Simulation summary

* gas-phase reaction BPhCl2 → BCl2 + Ph: r²SCAN-D4//PBE0-D3(BJ) (remark: not checked against measurements) bond dissociation enthalpy at 298 K 461.3 kJ/mol
* reaction Mo(N(CH3)2)3* → Mo(N(CH3)2)2* + N(CH3)2* on Mo(111): r²SCAN+rVV10//rev-vdW-DF2 (remark: the same calculation in rev-vdW-DF2 missed its lab check) activation barrier from the adsorbed reactant 0.09 eV
* zinc-blende SiGe, Si vacancy, an ordered alloy, charge -2, spin 1, about C3v symmetry, nucleus: Ge with 4 Si at 2.40 to 2.42 Å, 4.12 Å from the atom with the most spin, mean of 6 alike: DD-PBE0 on HSE06 geometries (remark: the ground state is unsure) net spin on the atom (in its Voronoi cell) 0.030 electrons
* AlN(0001) with a mixed 3:1 NH$_2$:NH$_3$ termination, one group on every top Al atom, 3-hexyne adsorbed, 1.00 nm² cell: r²SCAN+rVV10 (remark: not checked against measurements; the polar slab has an unscreened field) molecular adsorption energy (negative if bound) -0.55 eV
* magnesium oxide, defect pair of a substitutional B impurity at the Mg site and a substitutional F impurity at the O site, in its lowest form at each charge: r2SCAN meta-GGA (remark: not checked against measurements) transition level above valence band (+1/0) 4.83 eV, pressure coefficient of the transition level's height above the valence band (+1/0) 44 meV/GPa, pressure coefficient of the transition level's depth below the conduction band (+1/0) 18 meV/GPa
* gaseous Y(OMe)3, name: trimethoxoyttrium: ωB97M-V//ωB97X-D3(BJ) (remark: not checked against measurements) adiabatic ionization energy 8.71 eV, vertical electron affinity 0.11 eV, adiabatic electron affinity 0.32 eV, anion vertical detachment energy 0.53 eV
* a-InGaZnO (In:Ga:Zn = 4:1:1), In atom (bonded to 5 O; 3.64 Å from the defect) at an O vacancy holding one H (charge -1; as H on metal; the missing O was bonded to 3 In and 1 Zn; nearest metals Zn at 1.6 Å, In at 2.1 Å, In at 2.2 Å, In at 3.6 Å and In at 3.7 Å): HSE06 on r²SCAN geometries (remark: such values missed their lab check, which had only other elements; a learned potential made the glass; it may ionize in a larger cell; metals trap two of the electrons, and in HSE06 such forms are almost never as stable as charge +1; includes a lasting rearrangement of the glass; the sign means little, as η is near 1) quadrupole coupling C_Q of ¹¹⁵In 217 MHz
* cubic indium oxide, defect pair of a substitutional Sn impurity at the In site and a native O interstitial, charge +1, on the In site with 6 O at 2.13 to 2.23 Å, atom: In with 7 O at 2.15 to 2.23 Å, 2.2 Å from the defect: PBEsol ΔSCF on r²SCAN geometries (remark: such values missed their lab check, which had only other elements) core-level In 3d binding-energy shift (relative to the same site in the perfect crystal) 0.30 eV, core-level In 3d binding-energy shift (relative to the mean over In's sites in the perfect crystal) 0.31 eV
* amorphous InGaZnO4 (cooled at 270 K/ps), O atom (bonded to 2 In and 1 Zn at 1.99 to 2.09 Å), defect-free, quenched sample 7: LAK on r²SCAN geometries (remark: such values missed their lab check; a learned potential made the glass) quadrupole coupling C_Q of ¹⁷O 5.54 MHz
* dissociative electron attachment to gas-phase Si(O)HBr yielding H⁻ and SiOBr: r²SCAN-D4//ωB97X-D3(BJ) (remark: not checked against measurements) thermochemical threshold energy at 0 K 2.61 eV
* clean Cu(111) surface, F atom (bonded to Ge, and to Cu of the surface; F-Ge 1.82 Å, F-surface Cu 2.11 Å) of intact adsorbed GeF4, coverage 1.14 per nm²: PBEsol ΔSCF on r²SCAN+rVV10 geometries (remark: not checked against measurements; at best metastable, as a reacted form is lower) core-level F 1s binding-energy shift (relative to F bonded to Ge in gaseous GeF4, after adding the adsorbate-free surface's work function) -5.07 eV
* cubic Y2O3 (space group Ia-3), interstitial O, charge +1, spin 1/2, about C1 symmetry, nucleus: O with 1 O at 1.32 Å and 3 Y at 2.29 to 2.97 Å, part of the defect and with the most spin: r²SCAN on HSE06 geometries quadrupole coupling eQVzz/h of ¹⁷O 14.4 MHz, net spin on the atom (in its Voronoi cell) 0.478 electrons
* low quartz (silica), defect pair of a substitutional C impurity at the Si site and a substitutional S impurity at the O site, charge +1, C1 symmetry, local vibrational mode: the 2nd highest of 2: HSE06 at r²SCAN's lattice (remark: its lab check passed, but had no case like this) harmonic wavenumber 1533 cm-1
* Al$_{0.67}$Sc$_{0.33}$N (wurtzite), Hf content 12.5% of cation sites, compensating cation vacancies 4.17% of cation sites, stress-free, one quasi-random Al24Sc16Hf6N48 cell, single domain: DFT (PBEsol) (remark: the same calculation in r2SCAN+rVV10 missed its lab check; functionals disagree widely) piezoelectric constant d33 83.3 pm/V, piezoelectric constant d33,f of a clamped film (along c) 29.15 pm/V
* freestanding ZrO$_2$ membrane with (110) faces and 10 cation layers, derived from the polar oIII polymorph (Pca2_1), polar axis c, bare: r²SCAN+rVV10 (remark: this method missed its lab check) change from the bulk in the spacing between cation layers 1 and 2 (counted from the surface, mean of both faces) -17.1 %, change from the bulk in the spacing between cation layers 2 and 3 (counted from the surface, mean of both faces) 7.7 %, change from the bulk in the spacing between cation layers 3 and 4 (counted from the surface, mean of both faces) -4.8 %, change from the bulk in the spacing between cation layers 4 and 5 (counted from the surface, mean of both faces) 2.0 %, change from the bulk in the spacing between cation layers 5 and 6 (counted from the surface, mean of both faces) -2.0 %
* Si-terminated fluorite CoSi2(111) / 4 atomic planes of bcc Mo(110) / Si-terminated fluorite CoSi2(111) junction, listed from the bottom up, matched at 8:15:8 surface cells, strained by up to 3%, each crystal's close-packed rows turned from the last one's by 5° then 5°, the two leads aligned: PBEsol + Landauer transport (remark: the same calculation in r2SCAN missed its lab check on sharp joins of pure metals; an idealized interface) specific resistance 2.60 fΩ m², mean electron reflection probability 68.3 %, Landauer conductance per area 0.2623 ×10¹⁵ S/m²